Relaxed structures from a DFT study of the gas-phase ligand exchange Nb((CH3)3CN)(N(CH3)2)3 + Si2H6 → NbH((CH3)3CN)(N(CH3)2)2 + CH3N(CH3)SiH2SiH3

They can include metastable forms and fragments. Learned potentials proposed many of the starting structures.

The products' complex (10 C, 33 H, 4 N, 1 Nb and 2 Si atoms, singlet), relaxed in ωB97X-D3(BJ):
50
pbc="F F F"
Nb 0.144 0.046 0.552
C 0.835 3.014 -1.953
H 1.097 3.555 -2.877
H 1.602 3.229 -1.194
H -0.128 3.397 -1.583
C 0.745 1.502 -2.212
C -0.343 1.215 -3.257
H -1.32 1.581 -2.906
H -0.419 0.133 -3.445
H -0.108 1.715 -4.21
C 2.097 0.961 -2.701
H 2.879 1.15 -1.95
H 2.395 1.443 -3.647
H 2.035 -0.126 -2.862
N 0.403 0.843 -0.973
C -2.044 -2.107 1.093
H -2.676 -1.366 1.601
H -1.243 -2.42 1.78
H -2.658 -2.994 0.85
N -1.46 -1.508 -0.118
C -2.521 -0.919 -0.952
H -2.085 -0.529 -1.879
H -3.292 -1.667 -1.204
H -2.989 -0.085 -0.409
C 1.997 -0.34 2.806
H 1.149 -1.021 2.995
H 2.894 -0.98 2.697
H 2.127 0.285 3.712
N 1.77 0.466 1.622
C 2.913 1.289 1.295
H 2.697 1.903 0.411
H 3.17 1.97 2.13
H 3.811 0.675 1.08
C -2.153 2.121 1.056
H -3.237 1.959 1.24
H -2.011 2.275 -0.023
H -1.877 3.064 1.572
N -1.357 1.005 1.512
C -1.502 0.766 2.931
H -1.178 1.638 3.536
H -2.549 0.535 3.215
H -0.889 -0.093 3.256
Si 0.81 -4.168 0.243
H 0.509 -4.035 1.693
H 2.248 -3.88 0.01
H 0.562 -5.597 -0.122
Si -0.476 -2.71 -1.021
H 0.309 -2.031 -2.075
H 0.866 -1.677 0.43
H -1.548 -3.483 -1.745
